First-principles data

Crystal  Case  Theory  Remark  Result
amorphous SiO2 with 4.1 OH per nm²  1-hexyne adsorbed, 1.45 nm² cell  transition-state theory on optB88-vdW//r2SCAN+rVV10  not checked against measurements; one patch of a glass that a learned potential made; the slab has a lower form  molecular desorption activation energy from the local Arrhenius slope at 250 °C 1.03 eV; 150 °C rate constant for desorption as the intact molecule, as log10(k/s⁻¹) 5.0; 250 °C rate constant for desorption as the intact molecule, as log10(k/s⁻¹) 7.3; 350 °C rate constant for desorption as the intact molecule, as log10(k/s⁻¹) 8.9; 450 °C rate constant for desorption as the intact molecule, as log10(k/s⁻¹) 10.0
pristine Mo(110)  MoO2Cl2 adsorbed on a full inhibitor layer of (diethylamino)trimethylsilane (bound by SiMe3(NEt2) → C4H10N* + SiC3H9*; 1.3 per nm²), in-plane cell area 1.54 nm²  transition-state theory on r2SCAN+rVV10  not checked against measurements; with estimated vibrations  molecular desorption activation energy from the local Arrhenius slope at 400 °C 1.31 eV; log10(ν_des / s⁻¹) for desorption of the intact molecule at 400 °C 18.2; 250 °C rate constant for desorption as the intact molecule, as log10(k/s⁻¹) 5.5; 400 °C rate constant for desorption as the intact molecule, as log10(k/s⁻¹) 8.4; 550 °C rate constant for desorption as the intact molecule, as log10(k/s⁻¹) 10.1
bare W(110)  HfCl4 adsorbed on a full inhibitor layer of (dimethylamino)trimethylsilane (bound by SiMe3(NMe2) → SiC5H14N* + ½ H2; 2.0 per nm²), less one molecule per cell,, 1.48 nm² cell  transition-state theory on r2SCAN+rVV10  not checked against measurements; with estimated vibrations  molecular desorption activation energy from the local Arrhenius slope at 250 °C 3.60 eV; log10(ν_des / s⁻¹) for desorption of the intact molecule at 250 °C 18.3; 150 °C rate constant for desorption as the intact molecule, as log10(k/s⁻¹) -24.6; 250 °C rate constant for desorption as the intact molecule, as log10(k/s⁻¹) -16.3; 350 °C rate constant for desorption as the intact molecule, as log10(k/s⁻¹) -10.8
pristine Ru(0001)  bis(ethylcyclopentadienyl)ruthenium adsorbed on a full inhibitor layer of methoxytrimethylsilane (bound by SiMe3(OMe) → SiC4H11O* + ½ H2; 2.5 per nm²), less one molecule per cell,, in-plane cell area 1.57 nm²  transition-state theory on r2SCAN+rVV10  not checked against measurements; with estimated vibrations  molecular desorption activation energy from the local Arrhenius slope at 250 °C 0.99 eV; log10(ν_des / s⁻¹) for desorption of the intact molecule at 250 °C 18.2; 150 °C rate constant for desorption as the intact molecule, as log10(k/s⁻¹) 6.4; 250 °C rate constant for desorption as the intact molecule, as log10(k/s⁻¹) 8.7; 350 °C rate constant for desorption as the intact molecule, as log10(k/s⁻¹) 10.2